DFT results

| crystal | space group | system | method | remark | result | measured |
|---|---|---|---|---|---|---|
| scandium aluminum nitride (Sc4AlN5) | I4/m | (110) slab, 9.8 Å thick | DFT (PBEsol) | - | IP 3.6 eV | - |
| GeSi2N4 | Pm | N-site S (S(N)) (site 4 of 8), 1 in every 16 substituted | MACE-MPA-0 (machine-learned potential) | - | ΔE_sub 2.7 eV | - |
| HfTi2C3 | P-3m1 | - | DFT (PBE) | - | density of states within about 0.2 eV of the Fermi energy 0.149 states/eV per atom | - |
| Ru-Rh-Ag-Al compound RuRhAgAl | F-43m | (110) slab, 8.7 Å thick | DFT (PBE) | - | surface energy σ 1.5 J/m^2 | - |
| rock salt lutetium monoselenide | - | (110) slab, 11.9 Å thick | DFT (PBE) | - | density of states within about 0.2 eV of the Fermi energy 0.539 states/eV per atom | - |
| TiSiC2 | P63mc | (11-20) slab, 8.1 Å thick | HSE06 hybrid DFT | - | calculated E_g 1.4 eV | - |
| Sc-Cd compound ScCd3 | P63/mmc | (0001) slab, 9.6 Å thick | WC | - | work function 4.0 eV | - |
| cubic gallium(III) phosphide | - | (110) slab, 11.7 Å thick | r2SCAN meta-GGA | - | IP 5.6 eV | ionisation energy = 5.98 eV (single crystal, (110) face, 1x1 surface) |
| tungsten molybdenum nitride (WMo3N4) | P-6m2 | N-site B (B(N)) (next to 3 Mo and 3 W), 1 in every 16 substituted | DFT (PBEsol) | - | ΔE_sub 0.2 eV | - |
| indium aluminum gallium arsenide (In2Al2GaAs5) | C2 | - | DFT (PBEsol) | - | average volume per atom 25 Å³/atom | - |
| beryllium zinc oxide (BeZnO2) | P3m1 | Zn-site In (In(Zn)) (site 2 of 3), x_In = 11.1% | DFT-LDA | doubtful | total spin magnetic moment of the cell 0.101 μB; maximum atom-resolved spin moment 0.016 μB | - |
| SnGeO4 | P-421m | (100) slab, 9.2 Å thick | HSE06@PBE | - | IP 9.3 eV | - |